Computed values

r²SCAN predicts that the (103) facet of N3 Sc2 Zr1 (No. 71) (terminated by N3 Sc2 Zr1 over N3 Sc2 Zr1) has a tensile surface stress τ averaged over in-plane directions of 2.9 N/m.
r²SCAN predicts that the (10-10) facet of Rh3 W1 (No. 194) (terminated by 2 Rh over WRh) has a tensile surface stress τ averaged over in-plane directions of 2.4 N/m.
r²SCAN gives the (101) facet of Cr2 Ge2 Th1 (No. 139) (terminated by half a layer of Th over Cr) a tensile surface stress τ averaged over in-plane directions of 0.1 N/m.
r²SCAN predicts that the (100) facet of Ge3 Li2 Nd2 (No. 63) (terminated by Ge3 Li2 Nd2 over Ge3 Li2 Nd2) has a tensile surface stress τ averaged over in-plane directions of 0.0 N/m.
r²SCAN+U predicts that the (110) facet of Gd1 Mo1 O4 (No. 141) (terminated by 2 O over GdMo) has a tensile surface stress τ averaged over in-plane directions of 2.2 N/m.
r²SCAN predicts that the (130) facet of Cu2 Se3 (No. 43) (terminated by Cu over Se) has a tensile surface stress τ averaged over in-plane directions of 0.5 N/m.
r²SCAN gives the (110) surface of HfNiCuIn (F-43m) (ending in HfNiCuIn over HfNiCuIn) a tensile surface stress τ averaged over in-plane directions of 2.2 N/m.
r²SCAN gives the (01-12) facet of Co3 Ir1 Zr2 (No. 166) (terminated by half a layer of Co over Zr) a tensile surface stress τ averaged over in-plane directions of 2.1 N/m.
r²SCAN gives the (001) facet of Co3 La2 (No. 64) (terminated by half a layer of Co over La) a tensile surface stress τ averaged over in-plane directions of 1.6 N/m.
r²SCAN gives the (001) facet of Ag1 Ga1 S4 Zn2 (No. 121) (terminated by half a layer of Zn over 2 S) a tensile surface stress τ averaged over in-plane directions of -0.3 N/m.
r²SCAN gives the (110) facet of Cu1 O1 Pd1 Se1 (No. 129) (terminated by half a layer of Pd over CuOSe) a tensile surface stress τ averaged over in-plane directions of 0.5 N/m.
r²SCAN predicts that the (100) facet of Ho1 Zn3 (No. 62) (terminated by Zn over Zn) has a tensile surface stress τ averaged over in-plane directions of 0.0 N/m.
r²SCAN predicts that the (0001) facet of Ba9 N2 Sn3 (No. 164) (terminated by Sn over 3 Ba) has a tensile surface stress τ averaged over in-plane directions of 0.4 N/m.
r²SCAN gives the (100) facet of orthorhombic SrGe2 (terminated by Sr over Ge) a tensile surface stress τ averaged over in-plane directions of 0.7 N/m.
r²SCAN gives the (010) surface of Cu2Nb8O21 (C2/m) (ending in half a plane of Cu over 6 O) a tensile surface stress τ averaged over in-plane directions of 1.3 N/m.
r²SCAN predicts that the (011) facet of Ca1 Mg2 Rh1 (No. 62) (terminated by CaMg over Rh) has a tensile surface stress τ averaged over in-plane directions of 0.6 N/m.
r²SCAN predicts that the (110) facet of Heusler MgNi2Sb (terminated by MgNi2Sb over MgNi2Sb) has a tensile surface stress τ averaged over in-plane directions of 2.6 N/m.
r²SCAN predicts that the (001) facet of Ga1 Pt2 Sn1 (No. 11) (terminated by Ga over 2 Pt) has a tensile surface stress τ averaged over in-plane directions of -0.2 N/m.
r²SCAN predicts that the (101) facet of Bi1 O2 Zr2 (No. 139) (terminated by half a layer of Bi over O) has a tensile surface stress τ averaged over in-plane directions of 2.1 N/m.
r²SCAN gives the (10-11) facet of La2 Ni3 Ru1 (No. 166) (terminated by half a layer of Ni over La) a tensile surface stress τ averaged over in-plane directions of 3.2 N/m.
r²SCAN gives the (001) facet of Mg1 N2 Ti1 (No. 141) (terminated by N over MgTi) a tensile surface stress τ averaged over in-plane directions of 3.8 N/m.
r²SCAN gives the (111) facet of Pd1 Si3 Y2 (No. 69) (terminated by 2 Si over 2 Y) a tensile surface stress τ averaged over in-plane directions of 1.2 N/m.
r²SCAN+U gives the (001) facet of As2 Ca1 Fe1 O10 Zn1 (No. 2) (terminated by half a layer of CaO2 over As) a tensile surface stress τ averaged over in-plane directions of 0.4 N/m.
r²SCAN+rVV10 predicts that the (011) surface of C12H12CdO6 (C2221) (ending in H over HO) has a tensile surface stress τ averaged over in-plane directions of 0.2 N/m.